InSiTe₃ (#12); r2SCAN+rVV10; CBM effective mass: 0.51 m0